DFT results

compound; symmetry; theory; remark; result
the reaction CH3N(C)CH3* → CH3N(C)CH2* + H* on Co(0001); -; optB88-vdW//rev-vdW-DF2; the same calculation in rev-vdW-DF2 missed its lab check; activation energy (Ea) relative to the adsorbed reactant state 1.30 eV
Al3Ru2; I4/mmm; optB88-vdW//rev-vdW-DF2; -; formation energy -0.7 eV per atom